Calculated properties

Compound, Space group, System, Theory, Electron effective mass m* from single-shot GW along the axis of smallest mass [m0], Largest principal electron effective mass (G₀W₀) [m0], "Assured m*_DOS,e (G₀W₀) [m0]", Electron Fermi-surface complexity factor from one-shot GW, Assured G₀W₀ conduction-band complexity factor
tetragonal Ga4SnSb2Se, "I-4, no. 82", "start: r²SCAN, carriers: electrons", G0W0@r2SCAN, 0.04, 0.07, 0.04, 0.8, 0.8
monoclinic BiInO4, "P2/c, no. 13", "start: HSE06, carriers: electrons", G0W0@HSE06, 0.15, 0.20, 0.17, 1, 1